{"compound": "amorphous form of InGaZnO₄", "system": "In atom (with a share of the trapped electrons; neighbours O at 2.19, 2.20, 2.23, 2.24 and 2.28 Å; nearest metal Ga at 2.95 Å; 1.85 Å from the defect) at an O vacancy (charge 0; the missing O was bonded to 3 In and 1 Ga; nearest metals Ga at 1.4 Å, In at 1.9 Å, In at 2.2 Å, In at 2.6 Å and Ga at 3.4 Å)", "method": "LAK ΔSCF on r2SCAN geometries", "remark": "not checked against measurements; a learned potential made the glass", "In 3d BE shift vs. mean In BE of the defect-free film [eV]": -0.18}